Formula	Space group	Functional	Remark	Enthalpy of mixing ΔH_mix from the C2/m end members Lu4Co2Sn5 and La4Co2Sn5 [meV per atom]
monoclinic La3LuCo2Sn5	Cm	BLYP	doubtful: it includes the strain energy of another functional's geometry	16.52
monoclinic La2Lu2Co2Sn5	Cm	BLYP	doubtful: it includes the strain energy of another functional's geometry	19.71